## ordered Hf0.5Ti0.5SeTe [P2/m], +2% [010] uniaxial strain
r2SCAN+D3(BJ) results
density of states within about 0.2 eV of the Fermi level: 0.208 states/eV per atom
energy relative to the unstrained cell: 1.881 meV/atom
uniaxial stress, positive in tension: 1.408 GPa

## NbW2AlN4 [P3m1]
mBEEF results
density of states within about 0.2 eV of the Fermi level: 0.394 states/eV per atom

## La2ScSnN [P4/mmm], on the lattice of La2YSnN
SCAN results
density of states within about 0.2 eV of the Fermi level: 0.934 states/eV per atom

## NiCu3 [Pm-3m]
r2SCAN+SOC results
density of states within about 0.2 eV of the Fermi level: 0.492 states/eV per atom